DFT results

compound, symmetry, theory, distance to the next valence band [eV]
CaO2, Pna21, DFT (r2SCAN), 0.00
trigonal TiP2O6F2, P-3, r2SCAN+rVV10, 0.03
hexagonal Cs2I3O8(IO3), P6_3, DFT (r2SCAN), 0.00
tetragonal Cs2CaMgAs2, P-4m2, r2SCAN+rVV10, 0.00
hexagonal Ca2NI, P6_3/mmc, DFT (r2SCAN), 0.00
Ba2OS, R-3m, r2SCAN+rVV10, 0.00
monoclinic C14H24O2, P2_1, r2SCAN+rVV10, 0.00
orthorhombic CaGe3S4, Cmcm, DFT (r2SCAN), 0.38
C12H11NO2S, P-1, r2SCAN+rVV10, 0.11
tetragonal Ca4BiSbS, I4mm, r2SCAN+rVV10, 0.15
monoclinic C17H17BrO5, P2_1, r2SCAN+rVV10, 0.00
LiCuHfSe3, P21/m, DFT (r2SCAN), 0.31